Q: What does HSE06-D3(BJ)//r2SCAN+rVV10 give for the etch step (*Si)2(*SiH)SnF + HF(g) → (*Si)(*SiH)SnF2 + *SiH (HF breaking the Sn-Si back bond; Sn in place of the reacting Si atom) on Si(100)-(2×1), with one H on each dimer atom (1.18 nm² cell) (remark: r2SCAN+rVV10 missed its lab check on barriers)?
A: The activation barrier relative to the adsorbed reactants is 1.75 eV, the barrier height relative to the separated reactants is 1.19 eV and the reverse barrier height is 1.03 eV.